First-principles data

PBE0-D3(BJ)//ωB97X-D3(BJ) run on the gas-phase protolysis Pt(MeCp)(CH3)3 + (CH3)3CNH2 → Pt((CH3)3CNH)(MeCp)(CH3)2 + CH4 (remark: the same calculation in ωB97M-V missed its lab check on transition metals' reaction enthalpies) finished: molar reaction enthalpy ΔrH at T = 298 K = 29.0 kJ mol⁻¹
transition-state theory on r²SCAN+rVV10 run on single Mg adatom on clean InAs(110) (remark: this method missed its lab check on barriers; the adatom is metastable, as it's lower once it enters or rearranges the surface) finished: hopping rate per path in the easiest direction at 25 °C = 8.7 s⁻¹, hopping rate per path in the easiest direction at 100 °C = 2000 s⁻¹, hopping rate per path in the easiest direction at 250 °C = 1e+06 s⁻¹, hopping rate per path in the easiest direction at 400 °C = 3.2e+07 s⁻¹
HSE06 run on m-zirconium(IV) oxide, complex of a magnesium-for-zirconium substitution and a nitrogen-for-oxygen substitution, ground-state configuration in each charge state (remark: not checked against measurements) finished: relaxation volume of the defect with charge +2, electron chemical potential at the VBM = 5.1 Å³, relaxation volume of the defect with charge +2, electron chemical potential at the CBM = 4.0 Å³
r²SCAN run on diamond (carbon), complex of a substitutional oxygen impurity and a substitutional oxygen impurity, charge -2, C2h symmetry, atom: one of the defect's two O, with 2 C as neighbours finished: C–O–C bond angle = 129 degrees
LAK on r²SCAN geometries run on amorphous 10:1:1 indium-gallium-zinc oxide, O atom (bonded to 4 In; 3.83 Å from the defect) at an O vacancy holding two H (charge +2; as one H on metal and a hydroxyl; the missing O was bonded to 2 In and 1 Ga; nearest metals Ga at 1.8 Å, In at 2.0 Å, In at 2.3 Å, In at 3.2 Å and In at 3.5 Å) (remark: such values missed their lab check; a learned potential made the glass) finished: ¹⁷O C_Q = 2.86 MHz
HSE06 run on beta-gallium sesquioxide, complex of an iron-for-gallium substitution and a germanium-for-gallium substitution, charge 0, spin 2, on the Ga site with 4 O at a mean 1.84 Å and the Ga site with 6 O at a mean 2.00 Å, about C1 symmetry, nucleus: O with 3 Ga at 1.84 to 2.02 Å and 1 Fe at 2.19 Å, 2.19 Å from the atom with the most spin (remark: the sign means little, as η is near 1) finished: ¹⁷O quadrupolar coupling constant CQ = 3.37 MHz, asymmetry parameter of the electric-field-gradient (EFG) tensor = 0.94
BEEF-vdW on rev-vdW-DF2 geometries run on unmodified copper (100), ordered monolayer of the thiol C6H5F9S (R-SH → RS* + ½ H2, R = 1H,1H,2H,2H-perfluorohexyl), 2.63 molecules per square nanometre, with 1 in the computational cell (remark: not checked against measurements) finished: work function Φ of the uncoated substrate = 4.73 eV
harmonic transition-state theory on r²SCAN+rVV10//rev-vdW-DF2 run on reaction Ru(dmpd)2* → Ru(dmpd)* + dmpd* on Ru(10-15) precovered with 5.9 CO per nm², 1.69 nm² cell, dmpd: 2,4-dimethylpentadienyl (remark: the same calculation in rev-vdW-DF2 missed its lab check on clean surfaces' barriers; a lower path may have been missed; DFT didn't follow the whole path; may be too fast, as any rise to the separated fragments isn't counted) finished: log10 k_fwd (s⁻¹) at 200 °C = 12.0, log10 k_fwd (s⁻¹) at 300 °C = 12.2, log10 k_fwd (s⁻¹) at 400 °C = 12.3
r²SCAN with HSE06 band edges run on wurtzite indium mononitride (P63mc), bromine-for-nitrogen substitution, Δμi = 0 for all elements, relative to the elemental phases (remark: an unsure finite-size correction; not converged with the cell's size; not checked against measurements) finished: formation energy (EF = Eg/2) = -1.42 eV, ground-state defect charge for EF − EV = Eg/2 = 2 e
LAK with a full core hole on r²SCAN geometries run on amorphous In-Ga-Zn oxide (In:Ga:Zn = 1:4:1), O atom (neighbours Ga at 1.81 Å (which has 4 O), Ga at 1.92 Å (5 O), In at 2.15 Å (6 O)), defect-free, quenched sample 6, 1 eV broadening, energy scale calibrated to ZnO's measured peak (remark: not checked against measurements; a learned potential made the glass) finished: X-ray absorption cross-section σ at O K-edge peak 1 of 3 = 1.21 Mb, O K-edge XANES peak height (absolute cross section, 2nd of 3 peaks) = 0.59 Mb, O K-edge XANES intensity at the top of peak 3 of 3 (as a cross section) = 0.53 Mb
r²SCAN run on cubic CoSi2 (cobalt disilicide) (Fm-3m), (111) cleavage with Cu replacing Co atoms at the fracture plane, CaF2-type structure, Cu areal density 2.05 nm⁻² or 1 per 4 in-plane primitive cells, neutral supercell, cut between layers spaced 1.53 Å, Si outermost on both faces, Cu residing on the relaxed cleaved surface finished: Cu Bader charge = -0.63 e, closest Cu-Si contact = 2.347 Å, z(Cu) − z(topmost host atom) = -0.56 Å
HSE06 run on wurtzite aluminium nitride, nickel-for-aluminum substitution, charge -1, spin 1, about Cs symmetry, nucleus: Al with 4 N at 1.83 to 1.91 Å, 3.13 Å from the atom with the most spin, mean of 2 alike finished: e²qQ/h of ²⁷Al = -5.01 MHz, asymmetry parameter of the electric-field-gradient (EFG) tensor = 0.31, atomic spin population (Voronoi partitioning) = 0.000 electrons